{"formula": "stannite Cu2MnGeSe4", "case": "pair: Cu Mn", "xc": "a learned potential", "machine-learned potential energy difference, lowest competing ordering minus the given structure, in cells relaxed by that potential and not by DFT (smallest cells, or any size if clearly below that structure) [meV per atom]": 6}
{"formula": "triclinic magnesium vanadium oxide Mg8V5O16", "sg": "P-1, no. 2", "xc": "r²SCAN", "maximum local magnetic moment [Bohr magnetons]": 1.58, "magnetization [T]": 0.00, "energy change from FM to the most stable non-FM ordering [meV per magnetic atom]": -9}